Calculated properties

We ran DFT-PBEsol on Ruddlesden-Popper Sr3Zr2O7 (stress-free) (remark: not checked against measurements) and found that its energy relative to 2 perovskite SrZrO3 + 1 rock-salt SrO is 70.6 meV per formula unit.